Calculated properties

Formula & Space group & System & Method & Remark & Magnetization M [Bohr magnetons per atom] & measured \\
\hline
FeCo5Li2 & I4/mmm & - & GGA-PBEsol & - & 1.24 & - \\
Fe5Si7 & I4mm & (001) biaxial strain, ε = -3% & TASK & - & 0.44 & - \\
InMnVF6 & P312 & -2.4% uniaxial strain along [11-20] & HSE06 & - & 0.78 & - \\
Fe3Mn2Pt4Ni3 & P2/m & - & r²SCAN & not the ground state & 1.71 & - \\
full-Heusler Co2FeAl & - & - & r²SCAN & - & 1.27 & saturation moment per atom 1.32 μB (L2_1, 4 K) \\
manganese sulfide & I-4m2 & - & GGA-PBEsol & - & 0.00 & - \\
TiMnIrRu & P42/mmc & - & r²SCAN & - & 1.01 & - \\
MnCo2Ni9 & P4/mmm & - & optB88-vdW & - & 1.04 & - \\
FeCoIn & I4mm & - & PBEsol+SOC & - & 1.31 & - \\
Co5Ni3 & Cmmm & - & GGA-PBEsol & - & 1.24 & - \\
VSnS3Se & Pm & - & rev-vdW-DF2 & - & 0.10 & - \\
MnIrCoSn & F-43m & - & HSE06 & - & 1.31 & - \\